[r²SCAN+rVV10] CuH8C10O4F6 (P-1, #2): effective mass of holes at an angle of 18° to [1−11] = 28 m_e, effective mass of holes at an angle of 16° to [111] = 38 m_e
[DFT-r2SCAN] Sc3Al (P63/mmc, #194): maximum ρλ over the transport axes = 24.9 ×10⁻¹⁶ Ω m², transport spin polarization Pt = 12 %
[DFT-r2SCAN] Fe2Ni3Pt (C2/m): ⟨q_Bader⟩(Fe) = 0.61 e, ⟨q_Bader⟩(Ni) = -0.09 e, ⟨q_Bader⟩(Pt) = -0.96 e
[DFT-r2SCAN] Mg2ZnWO6 (R3, #146): number of electrons in occupied 3d states per Zn atom = 9.9, centre of gravity of the occupied Zn 3d states with respect to the top of the valence band = -4.35 eV, number of electrons in occupied 5d states per W atom = 3.0, centre of gravity of the occupied W 5d states with respect to the top of the valence band = -4.64 eV, number of electrons in occupied 2p states per O atom = 5.1, centre of gravity of the occupied O 2p states with respect to the top of the valence band = -2.58 eV
[DFT-r2SCAN] CaLa3Mg4 (Pmmm, #47): average volume per atom = 31.6 A^3/atom
[r²SCAN+rVV10] TlAgSbBr6 (P-31c, #163): density of states at the Fermi level with spin-orbit coupling = 0.48 per eV per atom
[r²SCAN+U] NpTaO4 (P2/c): electric field gradient (EFG) Vzz at tantalum nuclei = -24.4 ×10²¹ V/m², EFG asymmetry parameter η at the Ta site = 0.29, abs(CQ) for Ta = 1874 MHz, frequency of the uppermost Ta NQR line = 398 MHz
[r²SCAN+rVV10] Y5Sb4S (Immm): number of electrons in occupied 3p states per S atom = 4.8, occupied S 3p band center relative to the Fermi level = -4.84 eV
[r²SCAN+rVV10] LiAcCl4 (I41/a, #88): effective mass of electrons = 9.50 m_e
[DFT-r2SCAN] hcp Pb (P63/mmc): reflectance trough wavelength = 690 nm, reflectance at the dip = 67 %
[DFT-r2SCAN] V4SnSiC2 (P-6m2): occupied Si 3p band center relative to the Fermi level = -3.68 eV, number of electrons in occupied 2p states per C atom = 3.3, occupied C 2p band center relative to the Fermi level = -4.59 eV
[DFT-r2SCAN] Ba2Pd4AuSn3 (P-4m2, #115), Sn-119 Moessbauer spectrometry: average isomer shift relative to CaSnO3 or SnO2 = 1.96 mm/s
[DFT-r2SCAN] RbKSb2O4 (C2, #5): formation energy per atom = -1.64 eV per atom
[DFT-r2SCAN] Zr4InC2S (P-6m2): electric field gradient (EFG) Vzz at sulfur nuclei = 2.78 ×10²¹ V/m², EFG asymmetry parameter η at the S site = 0.00, abs(CQ) for S = 4.67 MHz, frequency of the uppermost S NQR line = 2.34 MHz
[r²SCAN+rVV10] C15H11F2NO (P-1, #2): effective mass of electrons = 6.60 m_e
[DFT-HSE06] NaCuHf2Se5 (Cmcm): theoretical band gap = 1.26 eV
[DFT-r2SCAN] Nb4Co4Si7 (I4/mmm): perceptual lightness L* = 75, CIE a* = 2, colour coordinate b* = 4, C* value in CIELAB color space = 4
[DFT-r2SCAN] Sc4MnZn3 (P4/mmm, #123): magnetization M = 0.36 μB/atom
[r²SCAN+rVV10] ZrSe3 (P21/m): m*e (∥ layers) = 0.28 m_e, electron DOS effective mass = 1.5 m_e, effective DOS Nc (T = 300 K) = 4.7e+19 cm^-3, CB1–CB2 separation = 0.18 eV, hole effective mass mp* = 0.62 m_e, hole effective mass parallel to the layers = 0.45 m_e
[r²SCAN+U] Tl5Ce2Br12 (C2/m): number of electrons in occupied 4p states per Br atom = 5.3, centre of gravity of the occupied Br 4p states with respect to the top of the valence band = -2.27 eV
[DFT-r2SCAN] LaNi2SbAs (P4/nmm, #129): nearest-neighbour bond length d(Ni–As) = 2.40 Å, nearest-neighbour bond length d(Ni–Sb) = 2.55 Å, nearest-neighbour bond length d(La–As) = 3.19 Å
[DFT-r2SCAN] YGa2Al (Pnma): Fermi-level density of states = 0.18 per eV per atom
[r²SCAN+U] Ba2AcPuO6 (P21/c, #14): number of electrons in occupied 6d states per Pu atom = 1.6, centre of gravity of the occupied Pu 6d states with respect to the top of the valence band = -2.78 eV, number of electrons in occupied 5f states per Pu atom = 4.6, centre of gravity of the occupied Pu 5f states with respect to the top of the valence band = -1.38 eV, number of electrons in occupied 2p states per O atom = 4.9, centre of gravity of the occupied O 2p states with respect to the top of the valence band = -1.83 eV
[DFT-r2SCAN] Ag3CuS2 (I41/a, #88): average Bader volume per Ag atom = 19.3 Å^3, average Bader volume per Cu atom = 14.2 Å^3, average Bader volume per S atom = 21.6 Å^3